DFT results

trigonal Cs2ZrCl6 [P-3m1], +1% axial strain in the [1-100] direction; PET-OMAD-S (machine-learned potential); minimum optical phonon frequency ω_min at the Γ point (imaginary modes negative): 41.44 cm⁻¹
monoclinic Hg2Ge2N3As [C2]; PET-OMat-S (machine-learned potential); minimum optical phonon frequency ω_min at the Γ point (imaginary modes negative): 42.46 cm⁻¹
rhombohedral ZrSe2 [R-3m]; r2SCAN+D3(BJ); minimum optical phonon frequency ω_min at the Γ point (imaginary modes negative): 16.83 cm⁻¹
cubic WCo2 [Fd-3m]; DFT (PBEsol); minimum optical phonon frequency ω_min at the Γ point (imaginary modes negative): -78.59 cm⁻¹
trigonal Sn2GeS5Se [P3m1]; rVV10; minimum optical phonon frequency ω_min at the Γ point (imaginary modes negative): 22.05 cm⁻¹
monoclinic Ba2Ag2S2Se [C2/m], +3% equibiaxial strain in (001); DFT (PBEsol); minimum optical phonon frequency ω_min at the Γ point (imaginary modes negative): 44.12 cm⁻¹
LaSc5O9 [Cm], -2.4% uniaxial strain along [010], other dimensions held; r2SCAN meta-GGA; minimum optical phonon frequency ω_min at the Γ point (imaginary modes negative): 101.3 cm⁻¹; direction-averaged optical dielectric constant: 4.633; directionally averaged long-wavelength refractive index: 2.152
Ca2InSbO6 [C2/m], -1.6% biaxial strain in the (100) plane; DFT (PBEsol); minimum optical phonon frequency ω_min at the Γ point (imaginary modes negative): 16.76 cm⁻¹; direction-averaged optical dielectric constant: 4.280; directionally averaged long-wavelength refractive index: 2.069
orthorhombic VCr3B2 [Fmm2], under uniaxial strain of +1.6% in the [001] direction, other dimensions fixed; r2SCAN meta-GGA; minimum optical phonon frequency ω_min at the Γ point (imaginary modes negative): -145.6 cm⁻¹
tetragonal CsNa4CuO2Se [P4/mmm]; r2SCAN meta-GGA; minimum optical phonon frequency ω_min at the Γ point (imaginary modes negative): 33.77 cm⁻¹; direction-averaged optical dielectric constant: 3.535; directionally averaged long-wavelength refractive index: 1.880
RhPSe [P213], at 10 GPa; r2SCAN meta-GGA; minimum optical phonon frequency ω_min at the Γ point (imaginary modes negative): 152.9 cm⁻¹
D022 VAl3; DFT-LDA; minimum optical phonon frequency ω_min at the Γ point (imaginary modes negative): 229.5 cm⁻¹